Within G₀W₀@r2SCAN + r2SCAN relaxation energies, H on F's site in orthorhombic YF3 (Pnma) (on the 8d site with 3 Y + 8 F neighbours at a mean 2.55 Å) (remark: the host's gap may be too narrow; a doubtful quasiparticle; not converged with the cell's size; not checked against measurements) is found to have a transition level ε(2+/0) measured from the VBM of 6.10 eV.
A rhenium dopant on an aluminum site (Re_Al) in alpha-alumina (R-3c, no. 167) (net spin 2 μB at charge +2 and 3 μB at charge +1) was studied in DD-r2SCAN, where its transition level ε(2+/+) measured from the VBM equals 2.69 eV and its transition level ε(2+/+) measured down from the CBM equals 7.46 eV.
Within HSE06, a selenium dopant on an oxygen site (Se_O) in C-type dysprosium oxide (remark: an unsure finite-size correction; the carriers may be the host's own; a charge may not be stable; the host's gap may be too narrow; 4f levels left out) is found to have a transition level ε(6+/4+) measured from the VBM of 0.55 eV and a transition level ε(6+/4+) measured down from the CBM of 4.92 eV.
Within r2SCAN+rVV10 with HSE06 band edges, interstitial F in Al2SbAs (P-4m2) (an ordered alloy) (remark: not converged with the cell's size; a lower state may be missing; spin-orbit coupling matters here, and is left out; a charge may not be stable) is found to have a transition level ε(+/0) measured from the VBM of 0.04 eV and a transition level ε(+/0) measured down from the CBM of 1.29 eV.
Se on S's site beside a vacancy of S across the layer in free-standing monolayer 2H-WS2 was studied in rev-vdW-DF2 (remark: such values missed their lab check), where its transition level ε(0/−) measured from the VBM equals 1.77 eV, its transition level ε(0/−) measured down from the CBM equals 0.10 eV and its ε(0/-1) − E_vac equals -4.16 eV.
Within G₀W₀@r2SCAN + r2SCAN relaxation energies, an antimony dopant on a carbon site (Sb_C) in Si2CN4 (silicon carbodiimide nitride) (Aea2, no. 41) (remark: an unsure finite-size correction; the carriers may be the host's own; a charge may not be stable; the host's gap may be too narrow; not converged with the cell's size; not checked against measurements) is found to have a transition level ε(2−/3−) measured from the VBM of 5.64 eV.
Within HISS, an arsenic dopant on a gallium site (As_Ga) in β-gallium oxide (on the Ga site with 4 O neighbours at a mean 1.84 Å, net spin 0 μB at charge +2 and 1 μB at charge +1) (remark: one charge is never the lowest (negative U); this method missed its lab check) is found to have a transition level ε(2+/+) measured from the VBM of 4.47 eV and a transition level ε(2+/+) measured down from the CBM of 0.92 eV.
Within HSE06, the boron–magnesium complex (B_Si–Mg_Si) in 4H-silicon carbide (P63mc, no. 186) (on the quasi-cubic site of Si and the quasi-cubic site of Si, net spin 1 μB at charge -2 and 0 μB at charge -3, in a metastable form at charge -3) (remark: the pair isn't bound at some charges) is found to have a transition level ε(2−/3−) measured from the VBM of 2.13 eV and a transition level ε(2−/3−) measured down from the CBM of 1.01 eV.
Within dielectric-dependent range-separated hybrid r2SCAN, Fe-for-Zr substitution in a freestanding 1T-phase ZrS2 monolayer (remark: such values missed their lab check) is found to have a transition level ε(−/2−) measured from the VBM of 2.33 eV, a transition level ε(−/2−) measured down from the CBM of 0.52 eV, an ε(-1/-2) − E_vac of -5.17 eV, a transition level ε(+/−) measured from the VBM of 0.93 eV, a transition level ε(+/−) measured down from the CBM of 1.92 eV and an ε(+1/-1) − E_vac of -6.57 eV.
A vanadium dopant on a zirconium site in zircon-type ZrSiO4 was studied in DD-RSH-CAM (remark: less sure for a partly filled d or f shell; this method missed its lab check), where its transition level ε(+/0) measured from the VBM equals 1.03 eV, its transition level ε(+/0) measured down from the CBM equals 6.96 eV, its transition level ε(0/−) measured from the VBM equals 2.51 eV, its transition level ε(0/−) measured down from the CBM equals 5.49 eV, its transition level ε(−/2−) measured from the VBM equals 5.75 eV and its transition level ε(−/2−) measured down from the CBM equals 2.25 eV.
An interstitial silver atom (Ag_i) in galena (lead sulfide) was studied in DD-RSH-CAM + a hydrogenic model with r2SCAN's band mass (remark: a lower state may be missing; spin-orbit coupling matters here, and is left out; less sure for a partly filled d or f shell; this method missed its lab check), where its transition level ε(+/0) measured from the VBM equals 0.59 eV and its transition level ε(+/0) measured down from the CBM equals 0.00 eV.
an isolated Cl adatom on 2% biaxially compressed free-standing monolayer 2H-WSe2 was studied in dielectric-dependent range-separated hybrid r2SCAN (remark: such values missed their lab check), where its transition level ε(0/−) measured from the VBM equals 1.00 eV, its transition level ε(0/−) measured down from the CBM equals 1.67 eV and its ε(0/-1) − E_vac equals -4.70 eV.